Calculated properties

Compound & System & Theory & Remark & Result \\
\hline
methylated amorphous SiO2 (a model of SiOCH), with 2.8 Si-CH3 and 1.4 OH per nm² & reaction O-H* + TiCl4 → O-TiCl3* + HCl, 1.45 nm² cell, gas at 10 Pa & transition-state theory on rev-vdW-DF2//r²SCAN+rVV10 & this method missed its lab check on sticking probabilities; one patch of a glass that a learned potential made; the slab may have a lower form & Arrhenius activation energy of the reaction from the adsorbed state (250 °C) 0.36 eV; log10 of the rate constant of the reaction from the adsorbed state in s⁻¹ (250 °C) 9.2; log10 of the reverse rate constant in s⁻¹ (250 °C) 6.6; log10 of the reaction probability per collision (250 °C) -4.5 \\
pristine Ru(0001) & reaction Ru(EtCp)(dmpd) → C14H19Ru* + H* (by C-H scission; Ru(EtCp)(dmpd) = (2,4-dimethylpentadienyl)(ethylcyclopentadienyl)ruthenium) at a full inhibitor layer of acetic acid (bound by AcOH → C2H3O2* + ½ H2; 7.6 per nm²), 1.57 nm² surface unit cell, gas-phase pressure of 10 Pa & transition-state theory on r²SCAN+rVV10 & not checked against measurements; from a constrained structure, not a true saddle; the inhibitors move aside, over an unknown barrier; with estimated vibrations & Arrhenius activation energy of the reaction from the adsorbed state (250 °C) 3.41 eV; log10 of the prefactor of the reaction from the adsorbed state in s⁻¹ (250 °C) 14.0; log10 of the rate constant of the reaction from the adsorbed state in s⁻¹ (250 °C) -18.9; log10 of the reaction probability per collision (250 °C) -33.9 \\
amorphous WO3 slab with a surface OH density of 4.1 per nm², modeling the native oxide on tungsten & reaction O-H* + MoO2Cl2 → O-MoO2Cl* + HCl at a full inhibitor layer of bis(dimethylamino)dimethylsilane (bound by SiMe2(NMe2)2 + 2 H* → SiC4H13N* + C2H7N; 2.0 per nm²), less one molecule per cell,, 1.46 nm² surface unit cell, gas-phase pressure of 10 Pa & transition-state theory on HSE06-D3(BJ)//r²SCAN+rVV10 & not checked against measurements; from a constrained structure, not a true saddle; one patch of a glass that a learned potential made; with estimated vibrations & Arrhenius activation energy of the reaction from the adsorbed state (400 °C) 0.46 eV; log10 of the rate constant of the reaction from the adsorbed state in s⁻¹ (400 °C) 9.8; log10 of the reverse rate constant in s⁻¹ (400 °C) 10.3; log10 of the reaction probability per collision (400 °C) 0.0 \\
clean (100) surface of TiN & reaction MoO2Cl2 → MoO2Cl* + Cl* at a full inhibitor layer of pivalic acid (bound by tBuCOOH → C5H9O2* + ½ H2; 3.9 per nm²), 1.78 nm² surface unit cell, gas-phase pressure of 10 Pa & transition-state theory on optB88-vdW//r²SCAN+rVV10 & not checked against measurements; its electronic state is in doubt; the adsorbed precursor is ionized, so this holds only at about one per cell; the reference layer relaxed to a lower form; with estimated vibrations & Arrhenius activation energy of the reaction from the adsorbed state (400 °C) 2.00 eV; log10 of the rate constant of the reaction from the adsorbed state in s⁻¹ (400 °C) -4.4; log10 of the forward rate per site in s⁻¹, ignoring the reverse reaction (400 °C) -12.6 \\